Calculated properties

formula	space group	system	method	ΔE_sub [eV]
Al1 O1 Sc3	#221	Ga incorporated on the Al sublattice (Ga_Al), 1 in 8	r2SCAN	-0.4